1. Sn3PbSeS3 [Imma, #74]: GGA-PBEsol volume 24.8 Å³/atom
2. CoCu [P2/m, #10]: LDA net magnetic moment 0.75 μB/atom